Calculated properties

Calculations on NiCo2Ga3 (P4/mmm) with AM05 yield a near-Fermi-level density of states (DOS, window half-width ≈ 0.2 eV) of 0.520 states/eV per atom.
Calculations on Bi2AsS (#166) with HSE yield a near-Fermi-level density of states (DOS, window half-width ≈ 0.2 eV) of 0.395 states/eV per atom, a Fermi-surface average of v_F of 9.496 10⁵ m/s, an elastic constant C11 of 88.22 GPa, an elastic constant C12 of 52.89 GPa, an elastic constant C13 of 59.45 GPa and an elastic constant C33 of 123.0 GPa.
Calculations on PdNb2 (#129) with MS-PBEl yield a near-Fermi-level density of states (DOS, window half-width ≈ 0.2 eV) of 0.804 states/eV per atom.
Calculations on PtWGe (#129) with HSE yield a near-Fermi-level density of states (DOS, window half-width ≈ 0.2 eV) of 0.489 states/eV per atom.
Calculations on SnZn2AuLa (#107) (at the lattice parameters of SrAuZn2Sn) with MGGAC yield a near-Fermi-level density of states (DOS, window half-width ≈ 0.2 eV) of 0.400 states/eV per atom.
Calculations on ordered Ti0.5Hf0.5 (#123) with r²SCAN yield a near-Fermi-level density of states (DOS, window half-width ≈ 0.2 eV) of 1.879 states/eV per atom and a Fermi-surface average of v_F of 3.134 10⁵ m/s.
With GFN1-xTB (tight binding), we obtain for Si3C2 (#8) a near-Fermi-level density of states (DOS, window half-width ≈ 0.2 eV) of 0.217 states/eV per atom.
Calculations on Ga3InBa (#119) ((001) biaxial strain, ε = +1%) with r2SCAN-L yield a near-Fermi-level density of states (DOS, window half-width ≈ 0.2 eV) of 0.266 states/eV per atom, a ΔE vs. the undeformed cell of 1.080 meV atom⁻¹ and an avg. in-plane stress (+ = tension) of 0.693 GPa.